We ran r²SCAN on a free-standing 0.72 nm thick (010) film of PtSi (Pnma) (4 atomic layers, 300 K, current along [100]) (remark: not checked against measurements) and found that its ballistic-limit G/W is 4.69 G₀/nm, its ballistic conductance per unit cross-sectional area is 0.503 ×10¹⁵ S/m², its ballistic conductance per unit area relative to bulk is 1.10 and its bulk-normalized conductivity (CRTA, same τ as bulk) is 0.640.

When Nᵢ in β-Ga₂O₃ (C2/m) (charge 0, spin 1/2, about C1 symmetry, nucleus: O with 1 N at 1.32 Å and 1 Ga at 1.90 Å, 1.32 Å from the atom with the most spin) is calculated with PBEsol on HSE06 geometries (remark: the sign means little, as η is near 1), the nuclear quadrupole coupling constant of ¹⁷O is 10.5 MHz.